First-principles data

orthorhombic WVHf in #74 / r2SCAN / bulk elastic modulus 195 GPa
ZrNi5B2 in C2/m / r2SCAN / bulk elastic modulus 201 GPa
RbAuI3 in C2/m / r2SCAN+rVV10 / bulk elastic modulus 15 GPa
monoclinic BaSb2P in #12 / r2SCAN+rVV10 / bulk elastic modulus 36 GPa
La4Sb3 in I-43d / PBEsol / bulk elastic modulus 61 GPa
cubic Ni16V6Si7 in #225 / r2SCAN / bulk elastic modulus 202 GPa
monoclinic Mo2ScO6 in #14 / r2SCAN+rVV10 / bulk elastic modulus 232 GPa
monoclinic Rh24Co23WAs24 in #6 / r2SCAN / bulk elastic modulus 198 GPa